Computed values

Formula & Case & Method & Remark & E$_{seg}$,min (from a bulk Rh substitutional site, negative if bound) [eV] \\
\hline
F at the Σ9 (114)[1-10] symmetric tilt grain boundary in fcc Rh & one solute atom per 1.23 nm² & r2SCAN & this method missed its lab check & -0.87 \\